Simulation summary

crystal, system, method, remark, initial-state O 1s binding-energy shift (relative to its element's mean in the defect-free film) [eV], initial-state O 1s binding-energy shift (relative to the same atom without the defect) [eV]
"amorphous mixed oxide of indium, gallium and zinc in the atomic proportions 1:3:2", "O atom (bonded to 2 Ga and 1 Zn; to 2 Ga and 2 Zn without the defect; 3.30 Å from the defect) at an O vacancy holding one H (charge -1; as H on metal; the missing O was bonded to 3 Ga and 1 Zn; nearest metals Ga at 2.0 Å, Ga at 2.2 Å, Ga at 2.4 Å, Zn at 2.4 Å and Ga at 3.0 Å)", r2SCAN, "not checked against measurements; a learned potential made the glass; it may ionize in a larger cell; metals trap two of the electrons, and in HSE06 such forms are almost never as stable as charge +1; includes a lasting rearrangement of the glass; without the cell's charged background, about 0.2 eV higher per unit of positive charge; with the core hole its sign may differ", -0.01, -0.02